First-principles data

| compound | symmetry | method | remark | mixing enthalpy with respect to Fm-3m VMn₂Ga and Fm-3m VNi₂Ga [meV per atom] |
|---|---|---|---|---|
| V₂MnNi₃Ga₂ | Pn-3m | DFT (r2SCAN) | doubtful: a missing or small moment may come from starting with too little spin, or none | 58.56 |